First-principles data

Task: estimate the DD-PBE0 on HSE06 geometries result for cadmium on the indium site in bixbyite In₂O₃ (Ia3̄) (charge 0, spin 1/2, on the In site with 6 O at a mean 2.19 Å, about C2 symmetry, nucleus: In with 6 O at 2.17 to 2.19 Å, 2.19 Å from the atom with the most spin, mean of 2 alike) (remark: the isotropic part lacks core polarization).
Answer: isotropic part of the ¹¹⁵In hyperfine interaction -75.1 MHz and anisotropic ¹¹⁵In hyperfine interaction constant b (A∥ = a + 2b) 1.24 MHz